Calculated properties

Formula, System, Theory, Remark, Result
amorphous In-Ga-Zn oxide (In:Ga:Zn = 1:2:1), "Ga atom (bonded to 4 O; 3.77 Å from the defect) at interstitial H (charge +1; as a hydroxyl; nearest metals In at 2.6 Å, Zn at 2.7 Å, In at 2.8 Å, Zn at 2.9 Å and In at 3.0 Å)", r²SCAN, such values missed their lab check; a learned potential made the glass, quadrupole coupling C_Q of ⁷¹Ga 21.9 MHz; field-gradient asymmetry η 0.85
"surface reaction CH3C(C)C(C)CH3_ads → CH3C(C)C(C)CH2_ads + H_ads on RuAl(110), Al/Ru termination", -, RPBE//rev-vdW-DF2, not checked against measurements, reaction energy (each species adsorbed separately) 0.46 eV
F out-diffusion at the stepped Mo(321) surface, "least tightly bound of 6 adsorbed F per cell (10.8 per nm²), returning to its most stable surface site from its most stable site up to 2.15 Å below, with the others kept on the surface", rev-vdW-DF2 + harmonic transition-state theory, not checked against measurements; a lower route may have been missed, log10 of the rate constant in s⁻¹ (200 °C) 10.0; log10 of the rate constant in s⁻¹ (300 °C) 10.5; log10 of the rate constant in s⁻¹ (400 °C) 10.9
diamond (carbon), "substitutional aluminum impurity next to a lattice vacancy, total magnetic moment 2 μB for q = -1 and 1 μB for q = -2", HSE, -, transition level above valence band (-1/-2) 2.84 eV; transition level below conduction band (-1/-2) 2.45 eV
bare amorphous InGaZnO4 substrate, "surface Ga atom (bonded to 3 O, and to N of the adsorbate; 2.6 Å below the adsorbate-free surface's top heavy atom) beside the adsorbed product of the step Hf(NMe2)3* → Hf(NMe2)2* + NMe2* (earlier: Hf(NMe2)4 dissociates at its bond to NMe2), adsorbate coverage of 0.86 per nm²", HSE06 ΔSCF on r2SCAN+rVV10 geometries, "its lab check passed, but had no case like this; one small patch, and a learned potential made the glass; its calibration, in a metal, may not carry over; the product may have lower forms", "core-level Ga 2p3/2 binding energy (from the vacuum level of the adsorbate-free surface, calibrated to one measured line) 1123.40 eV"
α-cristobalite SiO2(101) with an F coverage of 4.9 nm⁻², "ligand transfer F* + SiBr(CH3)3 → Br* + SiF(CH3)3, which hands Br to a top Si atom (originally bonded to 3 O and 1 F), 1.63 nm^2 surface supercell", transition-state theory on r2SCAN+rVV10, this method missed its lab check on barriers, "log10 of the rate of crossing the barrier in s⁻¹ (from the gas at 1 Torr, per free site, 150 °C) -17.8; log10 of the rate of crossing the barrier in s⁻¹ (from the gas at 1 Torr, per free site, 250 °C) -14.3; log10 of the rate of crossing the barrier in s⁻¹ (from the gas at 1 Torr, per free site, 350 °C) -11.9; log10 of the rate constant of crossing the barrier in s⁻¹ (from the adsorbed state, 150 °C) -10.7; log10 of the rate constant of crossing the barrier in s⁻¹ (from the adsorbed state, 250 °C) -6.3; log10 of the rate constant of crossing the barrier in s⁻¹ (from the adsorbed state, 350 °C) -3.4"
amorphous indium gallium zinc oxide with an atomic ratio of In:Ga:Zn = 3:1:1, "In atom (bonded to 6 O; 2.31 Å from the defect) at an O vacancy holding one H (charge -1; as H on metal; the missing O was bonded to 2 In and 1 Ga; nearest metals In at 2.0 Å, Ga at 2.2 Å, In at 2.3 Å, In at 3.4 Å and Ga at 3.6 Å)", r²SCAN, "not checked against measurements; a learned potential made the glass; metals trap two of the electrons, and in HSE06 such forms are almost never as stable as charge +1; without the cell's charged background, about 0.2 eV higher per unit of positive charge; with the core hole its sign may differ", initial-state In 1s binding-energy shift (relative to its element's mean in the defect-free film) 0.48 eV; initial-state In 1s binding-energy shift (relative to the same atom without the defect) 0.18 eV
zincblende aluminum arsenide, "vacancy on the aluminum sublattice, total magnetic moment 1 μB for q = -2 and 0 μB for q = -3", HISS, "such barriers missed their lab check, and real ones can be far lower", classical capture barrier from the configuration-coordinate curves (electron capture at charge -2) 0.08 eV; Marcus capture barrier (electron capture at charge -2) 0.09 eV; Marcus capture barrier (hole capture at charge -3) 1.06 eV